compound  system  method  remark  infrared intensity per cell, sum of the two in-plane polarizations [km/mol]
α-cristobalite SiO2(101) surface with 4.9 single silanol groups per nm²  band of the torsion of OH bonded to Hf (one mode per cell) at the reacting site before the step Hf-O-H* + SiCl4 → Hf-O-SiCl3* + HCl (earlier: HfCl4 binds at O-H and loses Cl as HCl, then H2O replaces the grafted group's Cl with OH, releasing HCl (three times)), computational cell 1.6 nm² in area  DFT-PBEsol  not checked against measurements; less sure, as it couples to atoms that were held; rough, from few k-points  9.2